First-principles data

4H-silicon carbide (space group No. 186), Cl at the C position neighboring vanadium at the Si position, 4H polytype, charge 0, spin 1, on the quasi-cubic site of C and the quasi-cubic site of Si, about Cs symmetry, nucleus: Si with 4 C at 1.84 to 1.93 Å, 2.7 Å from the atom with the most spin, mean of 2 alike by PBEsol on HSE06 geometries (remark: the isotropic part lacks core polarization) → ²⁹Si isotropic hf coupling (Axx + Ayy + Azz)/3 -21.2 MHz, ²⁹Si dipolar hyperfine coupling T (A∥ = a_iso + 2T) -0.77 MHz